{"compound": "Ca2BiF", "space_group": "P21/c", "system": "(100) surface, 8.8 Å film", "method": "PBEsol", "IP [eV]": 3.12}
{"compound": "monoclinic NbS₂Br₂", "space_group": "C2/m, monoclinic", "system": "2D slab, 2 layers", "method": "MVS", "IP [eV]": 5.95}
{"compound": "monoclinic Y₄N₂Te₃(010)", "space_group": "C2/m, monoclinic", "system": "6.1 Å film", "method": "r2SCAN", "IP [eV]": 4.06}
{"compound": "HfSn₂S₂Se₄", "system": "2D slab", "method": "PBEsol", "IP [eV]": 5.84}